Formula, Case, Method, Remark, "Maximum energy along the proposed reaction path, relative to the gas-phase reactant [eV]"
Cl loss from adsorbed Al(CH3)2Cl to give Al(CH3)2* and Cl* on the Al/Co termination of CoAl(110) in the presence of preadsorbed Co (17.6 atoms nm⁻²), surface cell area 0.91 nm², r2SCAN+rVV10//rev-vdW-DF2, "the same calculation in rev-vdW-DF2 missed its lab check on clean surfaces' barriers; the energy of spin polarization is rev-vdW-DF2's; no saddle, as the path falls straight to the products; the slab's lower magnetic state isn't used; a reactant or product has no intact minimum; further bonds break past the saddle", -2.58
reaction O2* → 2 O* on Ru(10-15) precovered with 2.2 tmm per nm², "1.35 nm² cell, tmm: trimethylenemethane", optB88-vdW//rev-vdW-DF2, the same calculation in rev-vdW-DF2 missed its lab check on clean surfaces' barriers; counts from the reactant's rearranged layer; the search may have missed a lower arrangement of the layer; any barrier to entering the layer is left out; no saddle was found on the path, -3.07
reaction Rh(acac)(cod)* → Rh(cod)* + acac* on Rh(211) precovered with 7.3 CO per nm², "1.78 nm² cell, acac: acetylacetonate, cod: 1,5-cyclooctadiene", RPBE//rev-vdW-DF2, "no saddle, and the path may rise further", 2.63